Mg1 O6 Sn2 Te1 [Fm-3m, #225] was studied in TPSS, where its direction-averaged hole mass m_h (harmonic mean) equals 0.544 mₑ. Fe1 Ge2 La1 Pt1 [I-4m2, #119] was studied in PBE, where its N(E) within ~0.2 eV of E_F equals 0.924 states/eV per atom, its near-E_F spin polarization equals -39.48 % and its maximum site-projected spin moment equals 2.203 μ_B. Hf1 Ni6 Zr1 [P-6m2, #187] (under uniaxial strain of +1% in the [11-20] direction) was studied in PBE (remark: doubtful), where its σ (uniaxial, tension positive) equals 2.103 GPa. pyrite-type PtBi2 [Pa-3] was studied in WC (remark: doubtful: it includes the strain energy of another functional's geometry), where its ΔE relative to P31m equals -21.69 meV per atom. Within PBE0, Na1 Nb1 O3 [R3m, #160] (+2.4% equibiaxial strain in (0001), other strain components zero) is found to have a calculated band-gap energy of 4.68 eV. In the lab, unstrained Na1 Nb1 O3 (Pbcm) shows a band gap of 3.4 eV (photoconductivity). Within LDA, CoNiSi2 [P4mm] is found to have an atomic volume of 10.9 A^3/atom. Within revPBE, Na1 Nd1 S2 [R-3m, #166] is found to have a maximum site-projected spin moment of 3.128 μ_B. TaFePb2Si2 [C2/m] was studied in PBE, where its magnetic moment equals 0.36 μB per atom.